DFT results

dissociative attachment of a free electron to an isolated CaI molecule producing Ca and I⁻ by PBE0-D3(BJ)//ωB97X-D3(BJ) (remark: not checked against measurements) => thermodynamic threshold energy at 0 K -0.02 eV
gas-phase ligand exchange Al(CH3CH(CH3)O)(CH3)2 + BH3 → AlH(CH3CH(CH3)O)(CH3) + BH2CH3 by r2SCAN-D4//ωB97X-D3(BJ) (remark: not checked against measurements) => heat of reaction ΔH at 298 K -13.0 kJ mol⁻¹
InGaZnO4 [P2/m], Pt on Ga's site, Ga and Zn ordered in rows, charge -1, atom: O with 2 Zn at 1.89 Å and 1 Ga at 1.90 Å, 2.7 Å from the defect by r2SCAN ΔSCF (remark: such values missed their lab check) => O 1s BE shift referenced to the same crystallographic site in the pristine host -1.45 eV, O 1s core-level shift with respect to the site-averaged pristine bulk value -1.37 eV, O 1s BE shift due to initial-state effects, relative to the same lattice site in the pristine bulk -1.34 eV, ΔEB(O 1s) due to final-state effects (vs. the same site in the pristine host) -0.11 eV
CCHCHCC adsorbed on the Rh(211) surface by r2SCAN+rVV10//rev-vdW-DF2 (remark: the same calculation in rev-vdW-DF2 missed its lab check; the slab's lower magnetic state isn't used) => formation energy relative to CH4(g) and H2(g) 5.40 eV
reaction Ti(N(CH3)2)2Cl2(g) + 2 SiCl4(g) + 4 H2(g) → TiSi2(s) + 2 CH3NCH2(g) + 10 HCl(g) by ωB97M(2) with measured sublimation enthalpies and rev-vdW-DF2's formation energy of the solid (remark: the same calculation in ωB97M-V missed its lab check) => ΔHr at 298 K 9.69 eV
clean (111) surface of copper, reaction HfCp(NMe2)3 → Hf(C5H5)(NMe2)2* + NMe2* (HfCp(NMe2)3 = (cyclopentadienyl)tris(dimethylamido)hafnium) at a full inhibitor layer of methanethiol (bound by MeSH → CH3S* + ½ H2; 6.1 per nm²), less one molecule per cell,, 1.48 nm² supercell by r2SCAN+rVV10 (remark: not checked against measurements; the inhibitors move aside, over an unknown barrier) => ΔE_rxn (separated reactants → adsorbed products) 0.38 eV
atomic Ni adsorbed on Al/Ni-terminated NiAl(110) precovered with 7.5 AlCl per nm², surface cell area 0.94 nm² by r2SCAN+rVV10//rev-vdW-DF2 (remark: the same calculation in rev-vdW-DF2 missed its lab check on clean surfaces) => ΔEf (reference: Ni(s)) -0.66 eV, shift in adsorption energy vs. the clean surface (positive if weaker) -1.86 eV
4H-SiC, (N_i–N_i) defect complex, 4H polytype, charge -2, Cs symmetry, local vibrational mode: the 6th highest of 6 found about its light atoms, in a phonon gap by r²SCAN (remark: its lab check passed, but had no case like this; further local modes may be missing) => wave number within the harmonic approximation 693 cm^-1, harmonic frequency with ¹⁵N substituted for ¹⁴N at both N atoms of the defect 688 cm^-1